## K2 P3 Pd4 (I-4m2, no. 119)
r2SCAN results
compression modulus: 83 GPa

## Rb3In2Sb2 (Immm)
PBEsol results
compression modulus: 18 GPa

## SrTa7O9 (P4/mmm)
r2SCAN results
compression modulus: 237 GPa

## Bi2 Fe1 O6 (P321, no. 150)
r²SCAN+U results
compression modulus: 144 GPa

## K1 Nb2 O6 Sr1 (P4/mmm, no. 123)
r²SCAN+rVV10 results
compression modulus: 199 GPa

## Cu3 Ga4 Nd1 O12 (Im-3, no. 204)
r²SCAN+U results
compression modulus: 218 GPa

## Ho5 S7 (C2/m, no. 12)
PBEsol results
compression modulus: 87 GPa

## Cu2 Hf1 (I4/mmm, no. 139)
r2SCAN results
compression modulus: 149 GPa

## Ni5 O6 (C2/m, no. 12)
r²SCAN+U results
compression modulus: 165 GPa

## Am1 Ba2 O6 Ti1 (P4/mmm, no. 123)
r2SCAN results
compression modulus: 150 GPa

## Tb2Fe17C2 (C2/m)
r2SCAN results
compression modulus: 148 GPa

## Ge2 Rh4 Y1 (Pnma, no. 62)
r2SCAN results
compression modulus: 184 GPa

## Re4As6Se3 (R3m)
r2SCAN results
compression modulus: 106 GPa

## Au3 Te2 Tl2 (I2_13, no. 199)
r²SCAN+rVV10 results
compression modulus: 31 GPa

## Cu2MgSiSe4 (Pmn21)
r2SCAN results
compression modulus: 65 GPa

## In1 O2 Rb1 (R-3m, no. 166)
r2SCAN results
compression modulus: 99 GPa

## o-Zr3N4
r2SCAN results
compression modulus: 206 GPa
experiment: Zr3N4 (cubic, I-43d): bulk modulus = 224 GPa

## HfZn4 (Imma)
r2SCAN results
compression modulus: 107 GPa

## Ba1 Cl1 O2 Sb1 (Cmcm, no. 63)
r2SCAN results
compression modulus: 48 GPa

## Ba1 Ge2 In2 (P-3m1, no. 164)
PBEsol results
compression modulus: 46 GPa

## B1 Fe5 Ge2 (I4/mcm, no. 140)
r2SCAN results
compression modulus: 137 GPa

## Ge2 Ti3 (P4/mbm, no. 127)
PBEsol results
compression modulus: 144 GPa

## Ca1 Cd2 Te3 (Cc, no. 9)
r²SCAN+rVV10 results
compression modulus: 36 GPa

## K2 O2 Pd1 (Immm, no. 71)
r2SCAN results
compression modulus: 64 GPa

## LaIn3 (Pm-3m)
r2SCAN results
compression modulus: 55 GPa

## Nb2Se3 (P21/m)
r2SCAN results
compression modulus: 71 GPa

## ordered CdSe0.5S0.5 (P3m1, no. 156)
r2SCAN results
compression modulus: 55 GPa

## HfNiAu (Pnma)
r2SCAN results
compression modulus: 175 GPa

## Al1 Cd1 Cu1 Te3 (I-42d, no. 122)
r²SCAN+rVV10 results
compression modulus: 53 GPa

## Ca1 Fe1 La1 O6 Sn1 (P2_1, no. 4)
r²SCAN+U results
compression modulus: 170 GPa

## Lu1 Ni1 Sn4 (Cmmm, no. 65)
r2SCAN results
compression modulus: 74 GPa

## Sb1 Sc6 Se3 (P2_1/m, no. 11)
r2SCAN results
compression modulus: 69 GPa